{"compound": "Ti2CN", "space_group": "I41/amd", "system": "Zn migration by the interstitial mechanism, an ordered alloy", "method": "r²SCAN", "Bader charge on Zn at the saddle point [e]": 0.60, "Zn magnetic moment at the saddle point [μ_B]": 0, "relaxation volume at the saddle point [Å3]": 20.4, "minimum Zn-N distance at the transition state [Å]": 1.79, "minimum Zn-C distance at the transition state [Å]": 1.83, "minimum Zn-Ti distance at the transition state [Å]": 2.10}
{"compound": "gaseous SiCpMe", "system": "name: (cyclopentadienyl)(methyl)silicon", "method": "G0W0@ωB97X-D3(BJ)//ωB97X-D3(BJ)", "ionization energy of occupied level 1, counted from the highest, degenerate levels grouped [eV]": 8.2, "ionization energy of occupied level 2, counted from the highest, degenerate levels grouped [eV]": 8.9, "ionization energy of occupied level 3, counted from the highest, degenerate levels grouped [eV]": 9.2, "ionization energy of occupied level 4, counted from the highest, degenerate levels grouped [eV]": 12.2, "ionization energy of occupied level 5, counted from the highest, degenerate levels grouped [eV]": 13.3, "ionization energy of occupied level 6, counted from the highest, degenerate levels grouped [eV]": 13.8}
{"compound": "gaseous S(OiPr)2⁻", "system": "doublet, anion of: diisopropoxosulfur", "method": "ωB97X-D3(BJ)", "Hirshfeld charge on S [e]": -0.14, "Hirshfeld charge on each isopropoxo ligand [e]": -0.43, "Hirshfeld N_α − N_β for the S atom": 0.63, "Hirshfeld spin population on each isopropoxo ligand": 0.18}
{"compound": "substitutional Sb on an Si site at the coincidence interface between tetragonal MoSi2(110) and Ru(0001)", "system": "area per solute 1.24 nm², surface cell ratio 7:19, relative rotation 4.2°, residual Ru strain 1.6% / 1.3%", "method": "RPBE", "remark": "the same calculation in r2SCAN missed its lab check; an idealized interface, with no sites tried inside the Ru; the conductor would break within itself first", "Rice-Wang change in work of separation per solute atom, solute on the Ru fracture surface (negative if embrittling) [eV]": -2.43}
{"compound": "unsupported (101) nanosheet comprising 6 cationic layers of t-Hf0.5Zr0.5O2 (P42/nmc)", "system": "Miller indices referred to a 3.6 × 3.6 × 5.2 Å cell, alternating Hf and Zr planes, 2 H2O adsorbed per 45 Å² cell on each surface", "method": "LDA on r2SCAN+rVV10 geometries", "remark": "the same calculation in r2SCAN+rVV10 missed its lab check", "surface energy σ (mean of both faces, relative to the crystal and free H2O at 0 K) [J m-2]": 0.23}
{"compound": "Al(CH3)3* + RuCl2(CO)3* → Al(CH3)3Cl* + RuCl(CO)3* step on the (110) surface of RuAl with mixed Al/Ru termination", "method": "rev-vdW-DF2", "remark": "this method missed its lab check; only an estimate, as no saddle converged", "transition-state energy relative to the separately adsorbed reactants [eV]": 4.11}
{"compound": "Ge(111), with one H on each top Ge atom", "system": "reaction Ge-H* + Si2Cl6 → Ge-Si(SiCl3)Cl2* + HCl (ligand exchange on a hydrogen-ended surface; SiCl3 = trichlorosilyl), 1.25 nm² surface cell", "method": "transition-state theory on rev-vdW-DF2//r2SCAN+rVV10", "remark": "not checked against measurements", "log10 of the rate constant in s⁻¹ from the adsorbed state at 300 °C": -3.2, "log10 of the rate constant in s⁻¹ from the adsorbed state at 400 °C": -0.8}
{"compound": "amorphous In2O3", "system": "O atom (bonded to 4 In; to 3 In without the defect; 2.48 Å from the defect) at interstitial H (charge -1; as H on metal; nearest metals In at 1.8 Å, In at 2.0 Å, In at 2.9 Å, In at 3.1 Å and In at 3.1 Å)", "method": "r²SCAN", "remark": "such values missed their lab check; a learned potential made the glass; usually not the lowest form at this charge; includes a lasting rearrangement of the glass", "¹⁷O quadrupolar coupling constant C_Q [MHz]": -1.92, "EFG asymmetry parameter η": 0.19}
{"compound": "wurtzite CdSe (P63mc) with an Cl-for-Se substitution level of 1.39%, 2.4×10²⁰ per cm³", "system": "regular array of uncharged dopant atoms, r2SCAN+rVV10-optimized cell of the undoped host, spin-orbit effects omitted", "method": "LAK on r2SCAN geometries", "remark": "not checked against measurements", "Fermi velocity relative to that of the undoped band, corrected for supercell zone folding": 0.99, "unfolded spectral weight at the Fermi wave vector k_F [%]": 97, "contribution of chlorine orbitals to the band on the Fermi surface (FS) [%]": 0.8, "replaced-atom character of the undoped band at the Fermi surface [%]": 0.7}
{"compound": "GaAlAs2 (P-4m2) with C on 6.25% of the Al sites (6.8×10²⁰ cm⁻³)", "system": "ordered alloy, periodic array of neutral dopants, at the undoped r2SCAN lattice, no spin-orbit coupling", "method": "TASK on r2SCAN geometries", "remark": "not checked against measurements", "proportion of the CBM wavefunction residing on C [%]": 2.0, "minority-minus-majority spin splitting of the conduction band minimum (CBM) [eV]": 0.036}
{"compound": "gaseous NbF4(NCO)", "system": "name: tetrafluoro(isocyanato)niobium", "method": "G0W0@ωB97X-D3(BJ)//ωB97X-D3(BJ)", "remark": "not checked against measurements", "ionization energy of occupied level 13, counted from the highest, degenerate levels grouped [eV]": 19.1, "ionization energy of occupied level 14, counted from the highest, degenerate levels grouped [eV]": 29.8, "ionization energy of occupied level 15, counted from the highest, degenerate levels grouped [eV]": 35.3, "ionization energy of occupied level 16, counted from the highest, degenerate levels grouped [eV]": 35.6, "ionization energy of occupied level 17, counted from the highest, degenerate levels grouped [eV]": 36.7}
{"compound": "V_Si near the interface of HfO2/SiO2 on Si(110)", "system": "0.8 Å into the Si from interface 1, the upper (110) face of Si against SiO2, at a site bonded to 1 O + 3 Si", "method": "HISS", "remark": "one site in one model; one charge is only metastable; includes a wider rearrangement of the stack; the same calculation in HSE06 missed its lab check", "defect level (+2/+1) above E_V of silicon [eV]": -0.05}